DFT results

intermediate minimum on the potential energy surface for the gas-phase oxidative addition RhCl3 + GeH4 → RhH(GeH3)Cl3, singlet state, after bond formation but before bond cleavage
functional: ωB97M-V//ωB97X-D3(BJ)
remark: not checked against measurements; a ground state's spin is unsure
relative enthalpy at 298 K (vs. separated reactants): -53.4 kJ mol⁻¹

intermediate species in the gas-phase formation of Ti(GeH2Cl)Cl3 from TiCl4 and GeH2 via insertion, multiplicity 1, old and new bonds coexisting, off-pathway
functional: PBE0-D3(BJ)//ωB97X-D3(BJ)
remark: not checked against measurements
relative enthalpy at 298 K (vs. separated reactants): -104.4 kJ mol⁻¹

intermediate of the gas-phase ligand exchange PtH(CH3)2Cp + AlH3 → PtH2(CH3)Cp + AlH2(CH3), singlet state, after bond formation but before bond cleavage
functional: ωB97M-V//ωB97X-D3(BJ)
remark: not checked against measurements
relative enthalpy at 298 K (vs. separated reactants): -20.3 kJ mol⁻¹

exit-channel complex of the gas-phase RuCl2(CO)3 + CH3 → RuCl(CO)3 + CH3Cl abstraction, multiplicity: doublet
functional: PBE0-D3(BJ)//ωB97X-D3(BJ)
remark: not checked against measurements
relative enthalpy at 298 K (vs. separated reactants): -101.7 kJ mol⁻¹

intermediate of the gas-phase ligand exchange Rh(C2H4)2(acac) + AlCl3 → Rh(C2H4)2Cl + Al(acac)Cl2, singlet, with both the old and the new bonds; acac: acetylacetonate
functional: PW6B95-D3(BJ)//ωB97X-D3(BJ)
remark: not checked against measurements
relative enthalpy at 298 K (vs. separated reactants): -152.1 kJ mol⁻¹

the product complex of the gas-phase protolysis Pt(CH2CHCH2)2 + HBr → Pt(CH2CHCH2)Br + CH3CHCH2, singlet
functional: r2SCAN-D4//ωB97X-D3(BJ)
remark: not checked against measurements
relative enthalpy at 298 K (vs. separated reactants): -133.7 kJ mol⁻¹

the reactant complex of the gas-phase protolysis Ta(CH3)3Cl2 + PH3 → Ta(CH3)3(PH2)Cl + HCl, singlet
functional: ωB97M-V//ωB97X-D3(BJ)
remark: not checked against measurements
relative enthalpy at 298 K (vs. separated reactants): -5.1 kJ mol⁻¹

the reactant complex of the gas-phase reaction HfCp2Cl2 + SiH(OSiH3)3 → HfHCpCl2 + Si(OSiH3)3(cyclo[CHCHCHCHCH]), singlet; second reactant: a molecular model of a hydride; surface modeled: silica
functional: PW6B95-D3(BJ)//ωB97X-D3(BJ)
remark: not checked against measurements
relative enthalpy at 298 K (vs. separated reactants): -33.3 kJ mol⁻¹

product complex formed when Sn(N(CH3)2)4 is protonolyzed by HI in the gas phase to Sn(N(CH3)2)3I and HN(CH3)2, in the singlet electronic state
functional: PW6B95-D3(BJ)//ωB97X-D3(BJ)
remark: not checked against measurements
relative enthalpy at 298 K (vs. separated reactants): -150.9 kJ mol⁻¹

the reactant complex of the gas-phase ligand exchange Si(OCH3)4 + Zn(C2H5)2 → Si(CH2CH3)(OCH3)3 + Zn(C2H5)(CH3O), singlet
functional: PW6B95-D3(BJ)//ωB97X-D3(BJ)
remark: not checked against measurements
relative enthalpy at 298 K (vs. separated reactants): -32.5 kJ mol⁻¹

reactant complex of the gas-phase oxygen transfer Ir(C2H4)(acac) + N2O → IrO(C2H4)(acac) + N2, singlet; acac: acetylacetonate
functional: PBE0-D3(BJ)//ωB97X-D3(BJ)
remark: not checked against measurements; strong spin-orbit coupling is left out
relative enthalpy at 298 K (vs. separated reactants): -149.8 kJ mol⁻¹

the reactant complex of the gas-phase protolysis Zr(NH2)3Cl + NH3 → Zr(NH2)4 + HCl, singlet
functional: PW6B95-D3(BJ)//ωB97X-D3(BJ)
remark: not checked against measurements
relative enthalpy at 298 K (vs. separated reactants): -54.9 kJ mol⁻¹